DFT results

Calculations on CoCuAl (No. 156) with SevenNet-0 (machine-learned potential) (remark: without LO-TO splitting) yield a maximum zone-center phonon frequency (no LO-TO splitting) of 375 1/cm.
With PET-MAD-S 1.6 (machine-learned potential), we obtain for YH$_2$F (No. 123) (6 GPa) an atomic volume of 18 Å^3/atom.
With GFN1-xTB (tight binding), we obtain for α-Si$_3$N$_4$ (uniaxial [0001] strain of +2.4%) an elastic strain energy of 5.628 meV/atom and a stress along the uniaxial loading direction (positive for tension) of 6.508 GPa.
With PET-MAD-S 1.6 (machine-learned potential), we obtain for Ta$_3$SiGe$_4$ (No. 215) a bulk modulus B$_0$ of 81 GPa.